formula  symmetry  system  method  average lattice thermal conductivity at 300 K (BTE, r2SCAN) with the atomic mass of one element changed [W/(m·K)]  largest principal value of the r2SCAN BTE lattice thermal conductivity tensor at 300 K with the mass of one element artificially altered [W/(m·K)]  r2SCAN BTE phonon thermal conductivity κph in the direction of poorest heat conduction at 300 K, with one element assigned a different mass [W/(m·K)]  lattice thermal conductivity anisotropy κ_max/κ_min at 300 K with one element's mass changed (BTE, r2SCAN)  r2SCAN BTE isotope-pure κph at T = 300 K, averaged over directions, with one element assigned a different mass [W/(m·K)]  mean relative phonon linewidth at 300 K (BTE, r2SCAN, one element's mass changed) [%]
ZnInAlAs2Se  Cm, #8  temperature: 300, mass of: Al, mass: 69.7  Boltzmann equation in r²SCAN, with Al's mass set to 69.7  10.81  11.70  9.32  1.26  10.92  1.01
InAlP2  P-4m2, #115  temperature: 300, mass of: In, mass: 27.0  Boltzmann equation in r²SCAN+rVV10, with In's mass set to 27  65.85  68.42  60.70  1.13  65.90  0.40
LiTaO2  P63/mmc, #194  temperature: 300, mass of: Li, mass: 1.0  Boltzmann equation in r²SCAN, with Li's mass set to 1  72.52  102.27  13.03  7.85  72.65  0.90
Be3SiSb2Te2  P-4m2, #115  temperature: 300, mass of: Si, mass: 72.6  Boltzmann equation in r²SCAN+rVV10, with Si's mass set to 72.6  41.45  46.96  30.43  1.54  49.41  0.31
CaPt3O6  Cmmm  temperature: 300, mass of: Pt, mass: 75.0  Boltzmann equation in r²SCAN, with Pt's mass set to 75  44.15  52.21  38.12  1.37  44.66  0.55
Al2Ti2SnSi2O13  P312, #149  temperature: 300, mass of: Sn, mass: 47.9  Boltzmann equation in r²SCAN, with Sn's mass set to 47.9  15.96  18.02  11.85  1.52  16.05  1.00
chalcopyrite BeSiAs2  I-42d, #122  temperature: 300, mass of: Be, mass: 65.4  Boltzmann equation in r²SCAN, with Be's mass set to 65.4  44.44  45.13  43.05  1.05  44.60  0.32
SnSeS  P-3m1  temperature: 300, mass of: S, mass: 79.0  Boltzmann equation in r²SCAN+rVV10, with S's mass set to 79  7.27  10.39  1.03  10.08  7.40  1.52
HfSnO4  Cmmm, #65  temperature: 300, mass of: Sn, mass: 28.1  Boltzmann equation in r²SCAN, with Sn's mass set to 28.1  35.12  52.36  25.33  2.07  35.58  0.96
RbSrAsO3  P213  temperature: 300, mass of: Rb, mass: 132.9  Boltzmann equation in r²SCAN, with Rb's mass set to 132.9  0.69  0.69  0.69  1.00  0.69  5.36
SrThAsP  R3m  temperature: 300, grain: 50, mass of: P, mass: 74.9  Boltzmann equation in r²SCAN+rVV10, with P's mass set to 74.9  8.61  9.91  6.00  1.65  8.66  0.52
WO2  P63/mmc  temperature: 300, mass of: O, mass: 4.0  Boltzmann equation in r²SCAN+rVV10, with O's mass set to 4  326.42  487.91  3.43  142.24  424.90  0.22
RbB2AsO6  Pna21, #33  temperature: 300, mass of: As, mass: 31.0  Boltzmann equation in r²SCAN, with As's mass set to 31  1.32  2.29  0.31  7.44  1.37  4.95
GaAlF6  R-3  temperature: 300, mass of: Ga, mass: 27.0  Boltzmann equation in r²SCAN, with Ga's mass set to 27  14.94  18.90  12.96  1.46  14.95  1.25
K8SnSb4  Fd-3m, #227  temperature: 300, mass of: K, mass: 133.0  Boltzmann equation in r²SCAN, with K's mass set to 133  0.53  0.53  0.53  1.00  0.53  3.70
MgZn2O3  Cmc21, #36  temperature: 300, mass of: Mg, mass: 65.4  Boltzmann equation in r²SCAN, with Mg's mass set to 65.4  43.58  49.62  40.25  1.23  48.56  0.75